DFT results

| compound | space group | system | method | remark | result |
|---|---|---|---|---|---|
| an extra Ru atom in hydrogenated amorphous silicon carbonitride (SiCN:H) with 39% H | - | charge +3, Fermi level at mid-gap, mean over cells' lowest sites | HSE06 on r2SCAN geometries | not checked against measurements; the glass is a bond-switching model; charge or spin leaves the guest in some cells; an electronic state is unsure; the glass settled further in some cells | solution energy (against a free Ru atom) 1.79 eV |
| non-crystalline Ga2O3 | - | Ga atom (bonded to 4 O; 3.42 Å from the defect) at an O vacancy (charge 0; the missing O was bonded to 3 Ga; nearest metals Ga at 1.4 Å, Ga at 1.6 Å, Ga at 2.1 Å, Ga at 3.0 Å and Ga at 3.4 Å) | HSE06 on r2SCAN geometries | such values missed their lab check; a learned potential made the glass | quadrupole coupling C_Q of ⁷¹Ga -14.0 MHz |
| free pair of neutral titanium and chromium atoms | - | lowest electronic state found, positive if the Cr end is positive | scalar-relativistic r2SCAN | - | dipole moment (0.2 Å apart) 0.82 D; dipole moment (0.25 Å apart) -1.26 D; dipole moment (0.3 Å apart) -1.38 D; dipole moment (0.35 Å apart) -1.46 D; dipole moment (0.4 Å apart) -1.52 D; dipole moment (0.45 Å apart) -1.59 D |
| monoclinic Al8Mo3 | C2/m | 0.2 at.% excess Mo, cell with β = 101° | r2SCAN + transition-state theory with r2SCAN vibrations | this method missed its lab check on diffusion in compounds; a lower path may exist | Arrhenius activation energy at 300 °C of the net-transport (not tracer) diffusivity of whole formula units (along a) 2.88 eV; log10 of the net-transport (not tracer) diffusivity of whole formula units in cm²/s at 100 °C (along a) -41.6; log10 of the net-transport (not tracer) diffusivity of whole formula units in cm²/s at 300 °C (along a) -28.0; log10 of the net-transport (not tracer) diffusivity of whole formula units in cm²/s at 400 °C (along a) -24.2; prefactor of the net-transport (not tracer) diffusivity of whole formula units (along a) 0.002 cm²/s; activation volume of the net-transport (not tracer) diffusivity of whole formula units (along a) 0.80 atomic volumes |